Relaxed structures from a DFT study of interstitial H near the interface of Si3N4 on GaN(1-100)

They can include metastable forms and reference structures, such as a clean host or a free molecule. Learned potentials proposed many of the starting structures, and made any amorphous part.

A periodic cell (Ga80H19N150Si50, charge +1), relaxed in r2SCAN:
299
Lattice="12.7344 0 0 0 10.3688 0 -0.7444 -0.0573 24.4299" pbc="T T T"
Ga 4.688 2.426 0.455
Ga 10.943 2.452 0.539
Ga 7.789 2.595 0.457
N 4.553 4.473 0.531
N 1.413 9.599 0.605
Ga 1.456 2.534 0.696
N 1.285 4.579 0.712
N 7.693 4.61 0.701
N 10.852 9.693 0.688
N 10.83 4.466 0.75
N 4.731 9.691 0.841
Ga 1.276 7.682 0.941
Ga 10.834 7.729 0.942
Ga 4.557 7.752 0.947
Ga 7.716 7.718 0.967
N 7.772 9.656 0.976
N 9.341 1.952 1.541
Ga 12.531 10.338 1.539
N 3.093 1.931 1.598
N 12.539 1.92 1.567
N 6.252 1.989 1.572
Ga 2.95 5.131 1.592
Ga 9.357 0.015 1.737
Ga 6.107 5.128 1.695
Ga 9.277 5.138 1.749
Ga 12.437 5.144 1.714
Ga 3.042 10.343 1.653
Ga 6.221 0.052 1.793
N 2.914 7.086 1.757
N 6.107 7.065 1.839
N 9.284 7.077 1.878
N 12.414 7.105 1.857
N 2.969 4.512 3.447
N 12.527 9.718 3.424
Ga 12.518 2.543 3.453
Ga 3.023 2.561 3.457
Ga 6.181 2.57 3.458
Ga 9.339 2.557 3.452
N 6.127 4.508 3.512
N 12.488 4.492 3.524
N 2.975 9.697 3.471
N 9.357 9.714 3.548
N 9.305 4.495 3.551
Ga 2.938 7.733 3.582
Ga 6.131 7.75 3.627
Ga 12.476 7.761 3.634
N 6.165 9.713 3.581
Ga 9.311 7.752 3.653
N 1.4 1.931 4.37
N 4.592 1.929 4.409
N 7.759 1.931 4.408
N 10.933 1.925 4.396
Ga 1.37 5.14 4.415
Ga 4.536 5.153 4.438
Ga 1.376 10.348 4.389
Ga 4.554 10.348 4.447
Ga 10.96 10.346 4.43
Ga 10.906 5.142 4.473
Ga 7.716 5.153 4.468
N 1.352 7.097 4.484
N 4.524 7.106 4.494
N 7.712 7.103 4.528
N 10.9 7.097 4.536
Ga 7.763 10.353 4.471
Ga 1.387 2.558 6.242
N 1.375 9.699 6.228
Ga 4.573 2.569 6.265
Ga 7.748 2.565 6.272
Ga 10.933 2.552 6.265
N 1.38 4.509 6.258
N 4.551 4.519 6.273
N 7.721 4.511 6.293
N 10.91 4.501 6.301
Ga 1.363 7.74 6.31
Ga 7.72 7.747 6.346
Ga 4.54 7.751 6.323
N 4.543 9.706 6.268
N 7.752 9.701 6.281
N 10.951 9.695 6.263
Ga 10.905 7.738 6.351
Ga 6.148 -0.016 7.166
N -0.198 1.915 7.186
N 2.974 1.931 7.184
N 6.156 1.938 7.208
N 9.343 1.919 7.193
Ga -0.216 5.133 7.2
Ga 9.31 5.139 7.23
Ga 2.965 5.152 7.209
Ga 6.136 5.158 7.225
N 2.95 7.105 7.222
N 6.125 7.111 7.243
N 9.305 7.092 7.246
N 12.509 7.088 7.219
Ga -0.195 10.33 7.191
Ga 2.95 10.345 7.179
Ga 9.352 10.335 7.175
Ga -0.192 2.532 9.05
Ga 2.982 2.58 9.034
N -0.21 4.482 9.033
Ga -0.244 7.722 9.044
Ga 2.951 7.753 9.046
N -0.182 9.678 9.024
N 2.958 9.708 9.009
N 6.15 9.721 8.974
N 9.343 9.677 8.982
Ga 9.344 2.549 9.05
Ga 6.162 2.59 9.067
N 2.983 4.528 9.052
N 6.143 4.532 9.061
N 9.291 4.496 9.065
Ga 9.284 7.723 9.079
Ga 6.131 7.767 9.075
Ga 4.565 0.03 9.87
Ga 7.755 -0.02 9.871
Ga 10.91 5.091 9.947
N 10.89 7.044 9.937
N 1.351 7.088 9.944
Ga 10.934 10.286 9.907
N 1.418 1.905 9.99
N 7.76 1.942 9.996
N 10.947 1.872 9.966
N 4.553 1.988 10.008
Ga 1.377 5.129 9.962
Ga 4.575 5.172 10.014
Ga 7.708 5.153 10.041
N 4.532 7.123 9.979
N 7.692 7.103 10.036
Ga 1.396 10.32 9.992
N 7.756 9.682 11.638
N 4.612 9.776 11.642
Ga 1.295 7.732 11.746
N 10.946 9.583 11.688
Ga 1.457 2.522 11.833
Ga 10.973 2.455 11.821
N 10.9 4.397 11.751
N 1.405 4.466 11.786
Ga 10.832 7.642 11.758
Ga 4.486 7.818 11.777
Ga 7.797 2.596 11.856
Ga 4.565 2.671 11.87
N 7.658 4.548 11.904
N 4.606 4.617 11.883
Ga 7.648 7.759 11.891
N 1.431 9.689 11.854
Ga 6.224 0.05 12.539
N 6.172 1.97 12.647
N -0.303 6.96 12.633
Ga 9.357 10.145 12.616
N -0.098 1.847 12.749
Ga -0.237 4.96 12.704
N 2.853 7.102 12.704
Ga -0.231 10.243 12.745
N 9.381 1.734 12.786
Ga 9.332 4.961 12.782
Ga 2.941 5.167 12.762
N 9.269 6.944 12.765
Ga 3.136 10.333 12.764
N 5.999 7.369 12.934
N 3.032 1.926 12.981
Ga 6.121 5.298 13.037
H 6.166 2.146 13.654
H 11.971 9.887 14.136
Si 2.67 7.984 14.225
N 3.839 9.171 14.15
N 8.968 9.209 14.211
N -0.315 4.039 14.347
Si -0.3 7.421 14.298
N 9.298 3.886 14.368
N 3.165 4.347 14.417
Si 9.28 7.551 14.439
Si 5.454 8.558 14.351
N 6.367 9.976 14.368
Si 9.577 2.195 14.503
Si -0.112 2.378 14.453
Si 2.909 2.661 14.645
N 1.057 8.449 14.622
N 6.021 4.996 14.992
N 10.882 7.517 14.966
N 11.162 1.776 15.128
Si 7.872 10.049 15.181
N 1.396 2.148 15.398
N 0.282 6.283 15.421
H 11.162 0.841 15.52
Si 4.476 4.422 15.522
N 8.428 6.33 15.493
N 8.571 1.241 15.624
N 2.878 7.139 15.685
N 4.262 2.653 15.817
Si 9.176 4.689 15.848
Si -0.364 4.819 15.844
N 5.579 7.577 15.751
H 10.934 7.282 15.95
Si 6.768 6.311 16.026
Si 1.276 7.432 16.087
H 7.323 3.527 16.433
N 10.775 4.848 16.514
N 7.685 9.056 16.547
Si 4.199 7.111 16.678
H 6.71 8.806 16.685
N 2.232 0.113 16.889
N 8.239 3.575 16.881
N 4.268 5.37 16.989
Si 1.616 1.761 17.132
H 1.593 4.855 17.098
N 0.649 4.501 17.23
Si 8.635 1.897 17.286
Si 4.42 2.238 17.476
N 0.798 8.014 17.569
H 9.904 9.785 17.57
Si 1.036 9.719 17.822
N 6.619 6.26 17.898
Si 8.531 9.478 17.942
N 12.044 9.946 17.944
N 4.781 0.595 18.029
Si 10.855 5.345 18.117
N 3.847 8.093 18.071
Si 3.436 9.836 18.087
N 2.841 2.507 18.163
Si 5.385 5.087 18.244
N 7.738 0.677 18.309
N 0.237 2.002 18.281
N 10.092 2.129 18.268
N 5.61 3.286 18.252
N 10.903 7.039 18.295
Si 12.079 8.208 18.452
Si 11.488 1.064 18.675
Si 0.366 3.711 18.719
H 2.335 6.187 18.851
Si 6.21 0.275 19.026
N 9.329 5.143 18.982
N 8.47 8.091 18.962
N 11.574 4.229 19.24
N 2.078 9.835 19.224
Si 6.87 7.512 19.27
Si 9.956 3.53 19.407
Si 9.54 6.851 19.389
Si 3.442 6.977 19.387
N 6.045 9.004 19.411
N 4.766 5.837 19.704
Si 5.783 2.771 19.917
Si 2.75 2.884 19.873
N 1.558 4.166 19.932
H 7.492 4.356 19.894
N -0.153 8.349 20.085
H 5.337 8.929 20.137
N 11.042 0.477 20.344
Si 1.498 8.836 20.439
N 6.007 1.175 20.509
N 4.297 3.263 20.534
N 6.95 3.841 20.593
N 2.838 7.809 20.796
N 9.458 2.844 20.936
H 12.086 3.353 20.927
N 10.016 6.91 21
N 6.901 7.219 20.999
N 2.136 1.805 21.092
Si 4.777 4.808 21.122
Si 11.844 9.525 21.115
H 10.724 6.197 21.198
H 1.185 0.434 21.277
H 7.067 6.265 21.285
N -0.611 2.539 21.535
Si 1.741 5.015 21.464
H 2.933 1.458 21.636
Si 10.626 1.728 21.559
N 0.741 9.916 21.692
Si 8.024 3.241 21.881
N 3.345 5.252 21.881
Si 0.95 2.405 22.21
Si 5.892 1.009 22.292
N 1.143 6.435 22.344
Si 9.828 7.834 22.388
Si 6.965 8.268 22.435
H 11.57 3.923 22.464
Si 2.638 7.432 22.494
N 11.051 9.071 22.537
N 8.559 9.041 22.623
N 1.231 3.976 22.699
N 5.574 4.856 22.694
N 5.75 9.586 22.667
N 7.119 2.105 22.907
N 8.448 4.616 22.854
N 11.454 4.863 22.854
N 2.661 9.19 23.076
N 10.164 1.33 23.193
N 4.407 1.256 23.275
Si 4.072 5.301 23.444
Si 9.864 10.03 23.387
Si 1.213 10.087 23.419
Si 0.315 5.246 23.453
Si 6.993 5.34 23.529
Si 4.18 9.917 23.519
N 0.99 1.394 23.566
Si 9.953 5.166 23.58
N 6.915 7.04 23.646
N 9.922 6.832 23.733
N 3.75 6.94 23.689
H -0.002 6.782 24.118
H 6.97 9.86 24.422

A periodic cell (Ga80H19N150Si50, charge +2, net moment 1 μB), relaxed in r2SCAN:
299
Lattice="12.7344 0 0 0 10.3688 0 -0.7444 -0.0573 24.4299" pbc="T T T"
H 7.759 9.935 0.018
Ga 10.956 2.437 0.535
Ga 7.823 2.614 0.48
Ga 4.695 2.513 0.603
N 4.546 4.505 0.57
N 1.495 9.58 0.596
Ga 1.441 2.534 0.689
N 1.296 4.561 0.683
N 7.684 4.622 0.701
N 10.867 9.689 0.696
N 10.821 4.455 0.756
N 4.76 9.715 0.829
Ga 1.3 7.665 0.894
Ga 10.851 7.722 0.933
Ga 4.53 7.763 0.929
Ga 7.728 7.73 0.981
N 7.793 9.665 0.998
N 9.353 1.952 1.547
Ga 12.562 10.325 1.532
N 3.094 1.942 1.603
N 12.544 1.909 1.576
N 6.274 1.987 1.579
Ga 2.926 5.153 1.621
Ga 12.44 5.14 1.7
Ga 6.126 5.163 1.727
Ga 3.042 10.353 1.66
Ga 6.252 0.049 1.835
Ga 9.386 0.016 1.759
Ga 9.286 5.143 1.758
N 2.921 7.095 1.775
N 6.091 7.093 1.819
N 12.439 7.099 1.828
N 9.292 7.08 1.875
N 12.543 9.712 3.414
Ga 12.522 2.54 3.458
Ga 3.017 2.566 3.48
Ga 6.195 2.577 3.489
Ga 9.351 2.559 3.464
N 2.967 4.514 3.453
N 6.13 4.515 3.519
N 12.496 4.492 3.51
N 2.991 9.705 3.471
N 9.307 4.497 3.553
Ga 2.941 7.741 3.594
Ga 6.128 7.754 3.633
Ga 12.491 7.755 3.617
N 6.172 9.715 3.598
N 9.368 9.714 3.56
Ga 9.321 7.753 3.656
N 1.402 1.929 4.374
N 4.597 1.935 4.41
N 7.77 1.931 4.413
N 10.941 1.923 4.399
Ga 1.367 5.143 4.426
Ga 1.383 10.346 4.394
Ga 10.977 10.344 4.435
Ga 10.916 5.143 4.472
Ga 4.534 5.159 4.451
Ga 7.725 5.158 4.482
N 1.357 7.098 4.485
N 4.528 7.11 4.498
N 7.715 7.107 4.519
N 10.914 7.097 4.524
Ga 4.558 10.355 4.462
Ga 7.778 10.353 4.488
N 1.381 9.699 6.227
Ga 1.389 2.558 6.252
Ga 4.577 2.572 6.278
Ga 7.755 2.566 6.285
Ga 10.939 2.552 6.272
N 1.382 4.509 6.259
N 4.553 4.521 6.275
N 7.725 4.512 6.296
N 10.915 4.501 6.296
Ga 1.365 7.741 6.315
Ga 7.724 7.748 6.348
Ga 10.913 7.737 6.347
Ga 4.544 7.753 6.333
N 4.548 9.708 6.273
N 7.757 9.701 6.288
N 10.96 9.694 6.262
Ga 6.153 -0.015 7.174
N -0.194 1.914 7.188
N 2.978 1.931 7.185
N 6.161 1.939 7.209
N 9.349 1.918 7.195
Ga -0.214 5.133 7.204
Ga 9.316 5.14 7.232
Ga 2.966 5.154 7.215
Ga 6.139 5.16 7.232
N 2.953 7.106 7.222
N 6.13 7.112 7.244
N 9.311 7.092 7.239
N 12.512 7.087 7.219
Ga -0.189 10.33 7.196
Ga 2.953 10.346 7.186
Ga 9.361 10.334 7.179
Ga 2.984 2.581 9.038
N -0.209 4.482 9.033
Ga -0.243 7.722 9.046
Ga 2.952 7.754 9.05
N -0.179 9.677 9.025
N 2.961 9.708 9.011
N 6.152 9.722 8.978
N 9.346 9.676 8.983
Ga -0.19 2.532 9.053
Ga 9.347 2.55 9.054
Ga 6.165 2.591 9.072
N 2.985 4.529 9.053
N 6.144 4.532 9.062
N 9.293 4.496 9.063
Ga 9.286 7.723 9.077
Ga 6.134 7.768 9.079
Ga 4.567 0.031 9.873
Ga 7.758 -0.02 9.874
Ga 10.911 5.092 9.947
N 10.891 7.043 9.935
N 1.352 7.088 9.943
Ga 10.937 10.286 9.909
N 1.42 1.905 9.989
N 7.762 1.942 9.996
N 10.949 1.871 9.965
N 4.556 1.989 10.008
Ga 1.378 5.13 9.961
Ga 4.576 5.174 10.017
Ga 7.709 5.154 10.042
N 4.534 7.125 9.98
N 7.695 7.104 10.035
Ga 1.398 10.32 9.995
N 7.756 9.682 11.639
N 4.613 9.777 11.644
N 10.897 4.397 11.748
Ga 1.293 7.734 11.745
N 10.946 9.582 11.687
Ga 1.458 2.523 11.83
Ga 10.973 2.455 11.818
N 1.405 4.467 11.783
Ga 10.829 7.642 11.756
Ga 4.485 7.82 11.779
Ga 7.798 2.597 11.857
Ga 4.567 2.673 11.869
N 7.656 4.549 11.904
N 4.606 4.62 11.885
Ga 7.648 7.761 11.891
N 1.431 9.69 11.855
Ga 6.225 0.052 12.54
N 6.173 1.972 12.648
N -0.305 6.962 12.631
Ga 9.358 10.146 12.615
N -0.098 1.846 12.742
Ga -0.238 4.963 12.695
N 2.85 7.105 12.706
Ga -0.232 10.242 12.745
N 9.382 1.735 12.785
Ga 9.331 4.962 12.779
Ga 2.939 5.171 12.76
N 9.266 6.944 12.766
Ga 3.136 10.335 12.763
N 5.998 7.372 12.938
N 3.035 1.93 12.976
Ga 6.12 5.302 13.035
H 6.167 2.148 13.655
H 11.965 9.891 14.135
Si 2.663 7.991 14.224
N 3.836 9.176 14.154
N 8.966 9.21 14.211
N -0.317 4.039 14.335
Si -0.305 7.425 14.295
Si 5.451 8.564 14.35
Si -0.114 2.378 14.441
N 9.289 3.886 14.366
N 3.158 4.351 14.418
Si 9.276 7.553 14.438
N 6.365 9.98 14.372
Si 9.578 2.197 14.498
Si 2.911 2.663 14.634
N 1.049 8.454 14.623
N 6.015 5.005 14.997
N 10.877 7.517 14.964
N 11.162 1.781 15.126
Si 7.871 10.049 15.179
N 1.399 2.137 15.382
N 0.276 6.287 15.421
H 11.163 0.844 15.516
Si 4.469 4.432 15.518
N 8.421 6.333 15.5
N 8.572 1.241 15.623
N 2.869 7.146 15.685
N 4.269 2.661 15.811
Si 9.167 4.691 15.844
Si -0.373 4.82 15.826
N 5.576 7.587 15.757
H 10.931 7.287 15.949
Si 6.761 6.316 16.026
Si 1.267 7.439 16.088
H 7.321 3.517 16.409
N 10.768 4.848 16.506
N 7.686 9.057 16.549
Si 4.192 7.125 16.671
H 6.711 8.801 16.681
N 2.219 0.095 16.894
N 8.226 3.575 16.88
N 4.255 5.383 16.988
Si 1.6 1.738 17.103
H 1.591 4.825 17.067
N 0.646 4.475 17.197
Si 8.636 1.899 17.277
Si 4.414 2.239 17.462
N 0.795 8.007 17.58
H 9.904 9.783 17.578
Si 1.023 9.71 17.839
N 6.599 6.276 17.922
Si 8.53 9.478 17.942
N 12.031 9.934 17.93
N 4.774 0.605 18.036
N 2.833 2.478 18.136
Si 10.847 5.347 18.107
N 3.834 8.111 18.071
Si 3.417 9.851 18.095
Si 5.358 5.11 18.248
N 7.736 0.682 18.307
N 0.221 1.975 18.256
N 10.086 2.119 18.27
N 5.567 3.304 18.284
N 10.889 7.038 18.294
Si 12.067 8.206 18.453
Si 11.472 1.035 18.681
Si 0.342 3.675 18.666
H 2.284 6.194 18.835
Si 6.211 0.289 19.003
N 9.322 5.137 18.973
N 8.459 8.098 18.978
N 11.572 4.224 19.222
N 2.067 9.854 19.248
Si 6.859 7.533 19.276
Si 9.953 3.527 19.39
Si 9.529 6.847 19.382
Si 3.383 7.003 19.353
N 6.039 9.028 19.42
N 4.706 5.853 19.703
Si 2.734 2.802 19.839
Si 5.746 2.801 19.935
N 1.557 4.1 19.861
H 7.44 4.389 19.898
N -0.178 8.359 20.077
H 5.273 8.94 20.08
N 11.012 0.434 20.348
N 6.019 1.206 20.501
Si 1.435 8.905 20.5
N 4.243 3.28 20.586
N 6.905 3.885 20.613
N 2.78 7.82 20.789
N 9.444 2.849 20.924
H 12.088 3.303 20.869
N 9.967 6.883 21.007
N 6.845 7.246 21.014
N 2.222 1.714 21.088
Si 4.753 4.85 21.115
H 10.673 6.167 21.199
Si 11.85 9.501 21.162
H 7.082 6.304 21.297
Si 1.662 4.85 21.382
Si 10.597 1.695 21.534
N -0.628 2.489 21.473
N 0.686 9.782 21.808
Si 8.036 3.282 21.866
N 3.272 5.325 21.864
H 2.849 9.94 21.996
Si 0.925 2.241 22.14
Si 6.032 1.042 22.241
N 1.012 6.262 22.204
Si 2.61 6.968 22.262
H 11.517 3.821 22.44
Si 9.804 7.818 22.391
Si 6.966 8.283 22.45
N 10.997 9.049 22.546
H 3.726 1.657 22.561
N 1.266 3.824 22.648
N 5.513 4.893 22.707
N 8.534 9.029 22.652
N 5.808 9.686 22.719
N 8.424 4.648 22.848
N 7.176 2.138 22.908
N 11.43 4.75 22.867
N 2.806 9.585 22.951
N 10.149 1.321 23.184
N 4.463 1.415 23.247
Si 0.308 5.1 23.401
Si 9.858 10.022 23.397
Si 1.183 10.127 23.397
Si 4.043 5.315 23.496
Si 6.969 5.357 23.535
N 0.87 1.396 23.589
Si 9.945 5.145 23.587
Si 4.298 10.022 23.582
N 9.924 6.808 23.732
N 3.572 6.952 23.668
N 6.858 7.057 23.657
H 0.139 6.768 24.046

A periodic cell (Ga80H19N150Si50, net moment 1 μB), relaxed in r2SCAN:
299
Lattice="12.7344 0 0 0 10.3688 0 -0.7444 -0.0573 24.4299" pbc="T T T"
H 7.706 9.909 0
Ga 4.684 2.421 0.456
Ga 10.94 2.439 0.529
Ga 7.784 2.589 0.456
N 4.555 4.465 0.535
N 1.42 9.603 0.62
Ga 1.463 2.524 0.664
N 1.289 4.57 0.704
N 7.69 4.604 0.707
N 10.841 9.687 0.695
N 10.825 4.456 0.758
Ga 1.273 7.683 0.916
Ga 4.551 7.747 0.933
Ga 10.833 7.723 0.937
N 4.734 9.688 0.858
Ga 7.711 7.712 0.968
N 7.768 9.65 0.985
N 9.338 1.948 1.546
Ga 12.537 10.332 1.523
N 3.093 1.927 1.602
N 12.54 1.917 1.56
N 6.252 1.988 1.584
Ga 2.949 5.131 1.582
Ga 3.029 10.336 1.641
Ga 9.354 0.01 1.74
Ga 6.101 5.124 1.692
Ga 9.275 5.134 1.748
Ga 12.44 5.14 1.702
Ga 6.218 0.052 1.799
N 2.911 7.082 1.756
N 6.1 7.06 1.841
N 9.279 7.073 1.882
N 12.411 7.098 1.855
Ga 12.519 2.539 3.439
Ga 3.021 2.557 3.448
Ga 9.338 2.554 3.447
N 2.968 4.511 3.446
N 12.524 9.716 3.425
Ga 6.18 2.569 3.459
N 6.126 4.508 3.516
N 12.489 4.489 3.52
N 2.975 9.696 3.476
N 9.303 4.493 3.555
Ga 2.935 7.733 3.572
Ga 6.127 7.749 3.623
Ga 12.476 7.758 3.625
N 6.165 9.711 3.591
N 9.354 9.712 3.557
Ga 9.309 7.75 3.652
N 1.398 1.93 4.371
N 4.59 1.929 4.413
N 7.76 1.931 4.414
N 10.934 1.924 4.395
Ga 1.369 5.138 4.408
Ga 4.532 5.153 4.434
Ga 1.375 10.346 4.383
Ga 4.55 10.347 4.444
Ga 10.961 10.345 4.427
Ga 10.908 5.14 4.466
Ga 7.714 5.152 4.467
N 1.351 7.096 4.484
N 4.521 7.106 4.497
N 7.71 7.102 4.531
N 10.9 7.095 4.537
Ga 7.761 10.352 4.474
Ga 1.386 2.558 6.236
N 1.374 9.699 6.229
Ga 4.572 2.569 6.263
Ga 7.749 2.565 6.271
Ga 10.934 2.552 6.26
N 1.38 4.51 6.257
N 4.551 4.52 6.275
N 7.721 4.512 6.295
N 10.911 4.501 6.3
Ga 1.362 7.74 6.305
Ga 7.719 7.748 6.345
Ga 10.905 7.738 6.348
Ga 4.539 7.751 6.321
N 4.543 9.707 6.272
N 7.752 9.701 6.288
N 10.951 9.695 6.266
Ga 6.148 -0.015 7.166
N -0.198 1.916 7.187
N 2.973 1.932 7.185
N 6.156 1.939 7.211
N 9.345 1.92 7.196
Ga -0.215 5.133 7.197
Ga 9.311 5.14 7.228
Ga 2.964 5.153 7.206
Ga 6.136 5.158 7.224
N 2.949 7.106 7.224
N 6.124 7.112 7.246
N 9.305 7.092 7.248
N 12.509 7.088 7.221
Ga -0.195 10.331 7.189
Ga 2.949 10.346 7.178
Ga 9.353 10.336 7.175
Ga -0.192 2.533 9.049
Ga 2.982 2.582 9.033
N -0.21 4.484 9.033
Ga -0.243 7.723 9.044
Ga 2.951 7.754 9.046
N -0.182 9.678 9.025
N 2.959 9.71 9.01
N 6.151 9.723 8.977
N 9.344 9.678 8.985
Ga 6.163 2.591 9.067
Ga 9.345 2.55 9.051
N 2.984 4.53 9.053
N 6.144 4.534 9.062
N 9.293 4.497 9.066
Ga 9.284 7.724 9.079
Ga 6.131 7.768 9.076
Ga 4.566 0.032 9.87
Ga 7.756 -0.019 9.873
Ga 10.911 5.092 9.948
N 10.89 7.044 9.937
N 1.351 7.09 9.945
Ga 10.935 10.287 9.91
N 1.418 1.906 9.99
N 7.761 1.943 9.998
N 10.948 1.873 9.968
N 4.554 1.99 10.008
Ga 1.378 5.13 9.962
Ga 4.575 5.174 10.016
Ga 7.709 5.154 10.043
N 4.533 7.126 9.981
N 7.693 7.104 10.038
Ga 1.396 10.321 9.993
N 7.758 9.683 11.64
N 4.615 9.778 11.642
Ga 1.296 7.733 11.749
N 10.948 9.583 11.69
Ga 1.459 2.522 11.834
Ga 10.976 2.455 11.824
N 10.901 4.397 11.751
N 1.407 4.467 11.785
Ga 10.832 7.642 11.759
Ga 4.488 7.821 11.781
Ga 7.8 2.596 11.86
Ga 4.566 2.673 11.871
N 7.659 4.548 11.905
N 4.609 4.619 11.883
Ga 7.65 7.76 11.895
N 1.432 9.69 11.854
Ga 6.225 0.05 12.543
N 6.174 1.971 12.649
N -0.303 6.959 12.629
Ga 9.36 10.144 12.621
N -0.095 1.848 12.749
Ga -0.235 4.959 12.707
N 2.855 7.103 12.704
N 9.384 1.734 12.788
Ga 9.334 4.96 12.786
Ga 2.942 5.168 12.765
N 9.271 6.943 12.766
Ga -0.229 10.244 12.752
Ga 3.138 10.335 12.765
N 6.001 7.371 12.935
N 3.035 1.928 12.977
Ga 6.122 5.301 13.043
H 6.165 2.148 13.656
N 3.841 9.172 14.146
H 11.965 9.892 14.139
Si 2.671 7.986 14.229
N 8.966 9.204 14.211
N -0.314 4.04 14.348
Si -0.296 7.418 14.296
N 9.299 3.885 14.369
N 3.166 4.349 14.417
Si 9.28 7.546 14.444
Si 5.453 8.56 14.359
N 6.37 9.976 14.371
Si 9.581 2.194 14.508
Si -0.105 2.38 14.457
Si 2.913 2.662 14.648
N 1.056 8.451 14.611
N 6.022 5.001 14.992
N 10.885 7.513 14.963
N 11.167 1.777 15.126
Si 7.875 10.046 15.186
N 1.401 2.146 15.394
N 0.293 6.281 15.412
Si 4.477 4.424 15.524
N 8.427 6.328 15.494
H 11.169 0.859 15.555
N 8.579 1.236 15.625
N 2.878 7.151 15.69
N 4.275 2.652 15.804
Si -0.359 4.822 15.847
N 5.574 7.578 15.755
Si 9.18 4.687 15.853
Si 6.765 6.314 16.035
H 10.941 7.293 15.95
Si 1.274 7.44 16.09
H 7.327 3.521 16.445
N 10.778 4.851 16.513
N 7.686 9.049 16.547
Si 4.194 7.118 16.693
H 6.708 8.818 16.695
N 2.23 0.11 16.893
N 8.249 3.567 16.88
N 4.264 5.373 16.986
Si 1.617 1.757 17.139
H 1.588 4.867 17.112
N 0.646 4.507 17.233
Si 8.649 1.891 17.295
Si 4.425 2.24 17.47
N 0.787 8.018 17.562
H 9.906 9.769 17.567
Si 1.032 9.719 17.837
N 6.612 6.259 17.899
Si 8.534 9.468 17.946
N 12.04 9.95 17.934
N 4.783 0.599 18.034
N 2.848 2.52 18.139
Si 10.86 5.343 18.122
N 3.843 8.098 18.084
Si 3.427 9.842 18.106
N 5.624 3.289 18.234
N 7.743 0.671 18.302
N 0.233 2.006 18.266
N 10.1 2.121 18.275
Si 5.372 5.09 18.25
N 10.901 7.037 18.298
Si 12.076 8.213 18.464
Si 11.499 1.051 18.702
Si 0.37 3.707 18.725
H 2.323 6.199 18.848
Si 6.217 0.277 19.027
N 9.33 5.134 18.975
N 8.467 8.081 18.965
N 11.576 4.226 19.243
N 2.072 9.84 19.23
Si 6.866 7.51 19.275
Si 9.96 3.523 19.411
Si 9.539 6.842 19.392
Si 3.413 6.991 19.41
N 6.053 9.006 19.4
N 4.75 5.84 19.708
Si 5.804 2.773 19.903
Si 2.759 2.886 19.86
N 1.572 4.175 19.915
H 7.508 4.367 19.897
N -0.158 8.36 20.076
H 5.318 8.934 20.102
N 11.04 0.453 20.358
N 6.047 1.181 20.509
N 4.317 3.254 20.504
Si 1.472 8.919 20.513
N 6.958 3.851 20.588
N 2.807 7.817 20.813
N 9.446 2.831 20.931
N 2.09 1.817 20.991
H 12.064 3.353 20.957
N 9.981 6.885 21.011
N 6.88 7.217 21.002
H 3.93 10.081 20.983
Si 4.775 4.79 21.116
H 10.693 6.177 21.216
Si 11.867 9.503 21.166
H 2.712 1.088 21.314
H 7.002 6.257 21.288
Si 1.743 4.977 21.469
Si 10.612 1.705 21.554
N -0.647 2.533 21.553
N 0.693 9.776 21.804
Si 8.023 3.237 21.879
N 3.345 5.198 21.884
Si 0.945 2.318 22.153
Si 5.888 1.013 22.299
N 1.152 6.387 22.362
Si 9.785 7.823 22.39
Si 6.937 8.261 22.442
H 11.554 3.893 22.48
Si 2.611 7.446 22.51
N 10.981 9.056 22.538
N 8.514 9.028 22.64
N 1.204 3.914 22.665
N 5.576 4.842 22.692
N 5.749 9.586 22.683
N 7.118 2.106 22.909
N 8.444 4.605 22.86
N 11.443 4.841 22.866
N 2.679 9.174 23.119
N 10.134 1.318 23.196
N 4.432 1.257 23.311
Si 0.321 5.192 23.433
Si 4.068 5.285 23.436
Si 9.83 10.018 23.388
Si 1.203 10.073 23.385
Si 6.988 5.33 23.53
Si 4.179 9.923 23.53
N 1.007 1.382 23.563
Si 9.947 5.155 23.586
N 9.891 6.819 23.739
N 3.739 6.918 23.682
N 6.891 7.028 23.652
H 0.01 6.8 24.098
